Simulation summary

Calculations on Si substituting for Al in Al1 O6 Pb2 Ta1 in No. 148 (1 in 4) with HSE (remark: doubtful) yield a total magnetization of the cell of 0.500 μB and a max. atomic spin moment ms of 0.026 μB.

Calculations on a neutral As-on-Ga antisite defect (site 1 of 3) in ordered In0.5Ga0.5As0.5Sb0.5 in No. 25 (24-atom cell, from the pure elements) with r²SCAN yield an energy of formation of 1.72 eV.